DFT (PBEsol) gives a Rb dopant on a Ba site (Rb_Ba) in double perovskite Ba2MnMoO6 (dopant: Rb, 12.5%) an electronic DOS in a window of about ±0.4 eV centered on the Fermi energy of 0.329 states/eV per atom, a spin polarisation of the electronic states near the Fermi level of 5.60 %, a M_tot per cell of 12.33 Bohr magnetons and a highest spin magnetic moment among all atomic sites of 3.163 Bohr magnetons.
BLYP predicts that a slab model of the (001) surface of tantalum carbide (~11 Å thick, outermost Ta replaced by Nb) has an electronic DOS in a window of about ±0.2 eV centered on the Fermi energy of 0.343 states/eV per atom.
DFT (PBE) predicts that monoclinic Mg2ZnO3 in C2/m has a unit cell dimension a of 13.18 Å, a b lattice parameter of 3.031 Å, a c-axis lattice parameter of 6.048 Å, a density of 4.579 g/cm3, an avg. NN distance r_NN of 2.125 Å and an interaxial angle β in the conventional cell of 103.3 deg.
DFT (PBE) gives a Ga dopant on a Cd site (Ga_Cd) in cubic Na2CdPb in F-43m (1 in every 8 substituted) (remark: doubtful: it includes the strain energy of another functional's geometry) an energy of substitution of 0.48 eV.
r2SCAN meta-GGA gives a neutral native S interstitial (S_i) in daubréelite (iron chromium sulfide) (cell size N_atoms = 28) a maximum atomic displacement in the host lattice of 1.103 Å.
DFT (PBE) predicts that a slab model of the (001) surface of indium phosphide (~14 Å thick, outermost In replaced by Al) has an E_vac − E_F of 4.94 eV.
DFT (PBE) gives trigonal SrGaAl2Si in P-3m1 a volume of 23.5 Å^3/atom.
SevenNet-l3i5 (machine-learned potential) predicts that CaCu5-type lanthanum pentanickel has a formation energy of -0.31 eV atom⁻¹. Measurements on it find a formation enthalpy of -158.9 kJ/mol, or -0.2745 eV/atom (298 K).
HSE03 predicts that NaLiMgMn3O8 in R3m has a theoretical electronic band gap of 3.08 eV.
DFT (PBE) gives a (100)-oriented surface of monoclinic InScO3 in C2/m (5.8 Å thick) an avg. NN distance r_NN of 2.069 Å, a distance between the top and bottom atomic planes of the slab of 4.218 Å and a min. internuclear distance of 1.992 Å.
PBE0@PBE gives a (111)-oriented surface of antifluorite lithium selenide (13.7 Å thick) an EA of 0.81 eV.
DFT (PBE) predicts that LaYTaNbO8 in C2 has an electron effective mass m* of 2.32 m0.
SevenNet-0 (machine-learned potential) gives a (11-20)-oriented surface of trigonal SiGe in P3m1 (H-passivated thin film, t = 4.0 Å) a surface energy referenced to the bulk and molecular H2 of 0.075 J/m².
DFT (PBEsol) gives the (11-20) surface of NbVN2 in P3m1 (4.6 Å film) a surface formation energy of 1.55 J/m².
DFT (PBEsol) gives a (110)-oriented surface of tetragonal CoCu2Ti in P4mm (6.4 Å thick) (remark: doubtful) an electronic DOS in a window of about ±0.2 eV centered on the Fermi energy of 0.481 states/eV per atom.
PBE0@PBE predicts that a (10-10)-oriented surface of rhombohedral PbCdS2 in R-3m (6.9 Å thick) has an EA of 3.72 eV.
DFT (PBEsol) gives a (11-20)-oriented surface of rhombohedral Pb5S3Se2 in R-3m (8.5 Å thick) a surface formation energy of 0.36 J/m².
DFT (PBEsol) predicts that a neutral vacancy on the Sc sublattice (V_Sc) (site 3 of 4) in orthorhombic Sc5Al3N8 in Cmm2 (cell size N_atoms = 32) (remark: doubtful) has a M_tot per cell of 0.947 Bohr magnetons.
DFT (PBE) gives In substituting for Sn in ilmenite-type ZnSnO3 in R-3 (1 in 8) a unit cell dimension a of 5.384 Å, a c-axis lattice parameter of 14.28 Å, a ⟨d_NN⟩ (dopant site, 6-fold coordination) of 2.204 Å and a volumetric strain based on volume per atom of 0.077 %.
HSE06@PBE gives a (110)-oriented surface of zinc-blende ZnO (8.1 Å thick) an EA of 4.60 eV. When ZnO (phase not stated) is measured, the electron affinity is 4.1 eV (from conduction band level).
DFT (PBEsol) gives a nanosheet of GeBi2Te4 (+1% in-plane biaxial strain) a theoretical widest DOS gap near the Fermi level E_F of 0.280 eV and a theoretical energy of the lowest unoccupied state relative to the highest occupied state of 0.280 eV.
DFT (PBEsol) predicts that a (11-20)-oriented surface of rhombohedral RbLuSe2 in R-3m (8.3 Å thick) has an EA of 2.38 eV.
HSE06@PBE gives the (100) surface of α-CdSO4 in Pmn21 (9.8 Å film) an EA of 4.15 eV.
DFT (PBE) gives monoclinic Ag3Cu3Sn2 in Pm an electronic DOS in a window of about ±0.4 eV centered on the Fermi energy of 0.241 states/eV per atom.
LAK gives Ru in Cmcm an electronic DOS in a window of about ±0.4 eV centered on the Fermi energy of 0.813 states/eV per atom.
DFT (PBE) gives a P dopant on an As site (P_As) in orthorhombic RuSbAs in Pmn2_1 ((010) biaxial strain ε_∥ = -1% (ordered-cell indexing), 1 of 8 sublattice sites) an energy of substitution of -0.22 eV.
DFT (PBE) gives a P dopant on a C site (P_C) (next to 4 Ta) in hexagonal TaSiC2 in P6_3mc (1 in every 24 substituted) an energy of substitution of 0.57 eV.
r2SCAN meta-GGA predicts that cubic Sc3InN4 in Pm-3m has a volume of 11.7 Å^3/atom.
PBE+D3 gives the (0001) surface of α-Ga2O3 in R-3c (4.5 Å film) an ionization energy of 6.17 eV.
AM05 predicts that cubic Si4Ge3C in P-43m has an electronic DOS in a window of about ±0.4 eV centered on the Fermi energy of 0.101 states/eV per atom.
DFT (PBEsol) predicts that TiV3Pd4Si4 in Pm has a mean separation ⟨d⟩ between palladium and its 4 closest neighbors of 2.405 Å.
SevenNet-0 (machine-learned potential) gives triclinic Na4CuPdF8 in P-1 a compression modulus of 36 GPa.